r2SCAN with spin–orbit coupling gives RaCa2Y6O12 (space group P-6) a valence spin splitting of 0.00 meV and a conduction spin splitting of 0.00 meV.